First-principles data

formula & space group & system & expt. & functional & remark & result \\
\hline
Hg$_{2}$SSe & Amm2 & constrained to the Pb$_{2}$SSe lattice & - & r2SCAN & doubtful & DOS within ~0.2 eV of E$_{F}$ 0.147 states/eV per atom \\
NiPdSi$_{2}$ & P2$_{1}$ & (010) plane strained biaxially by -0.5% & - & PBE & - & DOS within ~0.2 eV of E$_{F}$ 0.310 states/eV per atom; energy relative to the unstrained structure 0.109 meV atom⁻¹; average in-plane stress (tensile positive) -0.440 GPa \\
CInNb$_{2}$ MAX phase & - & (11-20) plane strained biaxially by +0.75% & - & PBEsol & - & DOS within ~0.2 eV of E$_{F}$ 0.446 states/eV per atom; energy relative to the unstrained structure 1.699 meV atom⁻¹; average in-plane stress (tensile positive) 2.634 GPa \\
AlO$_{6}$RuSb$_{2}$ & C2/m & - & - & PW91 & - & DOS within ~0.2 eV of E$_{F}$ 0.368 states/eV per atom; spin polarisation of the electronic states near the Fermi level -20.16 %; max. atomic spin moment m$_{s}$ 0.436 μB \\
MoN$_{4}$Zr$_{3}$ & Cmmm & P = 3 GPa & - & LDA & - & DOS within ~0.2 eV of E$_{F}$ 0.313 states/eV per atom \\
Ti2TaPd3Ge3 & Amm2 & - & - & r2SCAN & - & DOS within ~0.2 eV of E$_{F}$ 0.461 states/eV per atom \\
AgGaSSe & P3m1 & - & - & PBE+D3(BJ)-ATM & - & DOS within ~0.2 eV of E$_{F}$ 0.553 states/eV per atom \\
HfMo2CN2 & P3m1 & - & - & LAK & - & DOS within ~0.2 eV of E$_{F}$ 0.499 states/eV per atom \\
AsBrNb & - & nanosheet & - & PBE & - & DOS within ~0.2 eV of E$_{F}$ 1.024 states/eV per atom \\
NiAs-type MnSb & P63/mmc & - & ordered moment = 3.3 μB (powder, for Mn, 293 K, form factor extrapolated to H = 0, neutron diffraction) & LDA & not the ground state & DOS within ~0.2 eV of E$_{F}$ 1.184 states/eV per atom; mean Fermi velocity ⟨v$_{F}$⟩ 2.874 10⁵ m/s; max. atomic spin moment m$_{s}$ 2.844 μB \\
W7Mo & C2/m & +1.2% biaxial strain in the (001) plane & - & SCAN & - & DOS within ~0.2 eV of E$_{F}$ 0.448 states/eV per atom \\
ε-FeSi-type NiSi & - & uniaxial [110] strain of +3% & - & PBE & - & DOS within ~0.2 eV of E$_{F}$ 0.329 states/eV per atom; energy relative to the unstrained structure 3.597 meV atom⁻¹; σ (uniaxial, tension positive) 2.496 GPa \\